| Compound | Symmetry | Case | Method | Zn solution energy E_sol [eV] | Zn solution enthalpy at saturation [eV] | Misfit volume of Zn [Å³] |
|---|---|---|---|---|---|---|
| Y₂CuGe₃ | Fmmm | dilute limit of Zn doping | r²SCAN | 0.00 | 0.26 | 1.3 |
| FeCo₃B₄ | Pm | dilute limit of Zn doping | r²SCAN | 0.93 | 0.93 | 2.1 |
| AlB2-type NbB₂ | - | dilute limit of Zn doping | r²SCAN | 1.66 | 1.66 | -0.7 |
| Mn3Co8Si5 | Pm-3m | dilute Zn solute | r²SCAN | 0.04 | 0.17 | 0.4 |
| B20 CoSi | P2₁3 | dilute limit of Zn doping | r²SCAN | 0.28 | 0.41 | 3.4 |
| Ti₈CN₄ | P-4m2 | dilute limit of Zn doping | r²SCAN | 1.66 | 2.00 | -0.1 |
| Ti₆CN | P-31c | dilute limit of Zn doping | GGA-PBEsol | 1.44 | 1.99 | -2.7 |
| Hf3SiC | Cmcm | dilute Zn solute | r²SCAN | 0.06 | 0.25 | 2.3 |
| rock-salt ZrN | - | dilute limit of Zn doping | r²SCAN | 1.01 | 1.01 | -2.5 |
| FeSi | Pm-3m | dilute Zn solute | r²SCAN | -0.01 | -0.01 | 1.4 |